Q: What does DD-r²SCAN give for interstitial Ta in monoclinic HfO2 (P21/c) (net spin 1 μB at charge +4 and 0 μB at charge +3) (remark: the spin is unsure; an unsure charge correction; the host also self-traps holes; such values missed their lab check)?
A: The Eem^vert (h⁺ capture, initial q = +3) is 2.79 eV and the vertical photoionisation energy for hole release from charge state +4 is 4.40 eV.